At the PBE0 level, a defect pair of a vacant oxygen site and sulfur on the oxygen site in m-HfO₂ (remark: S_O–v_O(+6) is lower with its parts further apart; S_O–v_O(+6) has rearranged away from the named sites; S_O–v_O(+6) may not be converged; the host may rearrange around S_O–v_O(+6); a level of S_O–v_O may be missing) shows a pairing energy (S_{O}⁴⁺ + Va_{O}²⁺ -> (S_{O}–Va_{O})⁶⁺, positive means attraction) of -1.06 eV.